Within r²SCAN+rVV10, H2O2/MgO(100), clean surface (coverage 0.71 × 10¹⁴ cm⁻², molecular state) is found to have a minimum O-Mg distance between adsorbate O and surface Mg of 2.35 angstrom, a shortest H-bond length, O-H···O, measured from the adsorbate's H to the acceptor O of 1.57 angstrom, a largest change in d(O–H) from the free to the adsorbed molecule of 0.054 angstrom and a largest O-O bond length change, adsorbed minus free molecule of 0.016 angstrom.